| Compound | Symmetry | System | Functional | Calculated largest energy gap near the Fermi level [eV] | Calculated HOMO-LUMO energy gap ΔEHL [eV] | lab value |
|---|---|---|---|---|---|---|
| ZnGa2SiAs4 | I-42m | - | LDA | 0.639 | 0.639 | - |
| lanthanum(III) selenide (La2Se3) | P2_1/m | neutral V_Se defect (4-fold site), 30-atom cell | HSE06 | 1.238 | 0.000 | undoped La2Se3 (I-43d): band gap 2.3 eV |